When a gallium vacancy near the interface of Si3N4 with the two polar faces of Al0.25Ga0.75N (d = 3.2 Å from interface 1 on the Al0.25Ga0.75N side, metal-polar Al0.25Ga0.75N (0001) contacting Si3N4, 4×N coordination) is calculated with DFT-r2SCAN (remark: one site in one model; shallow levels aren't counted; the defect moves or rebonds away from this site), the stable charge state q at EF = EV (Al0.25Ga0.75N) is 3 e and the stable charge state at the CBM of Al0.25Ga0.75N is -3 e.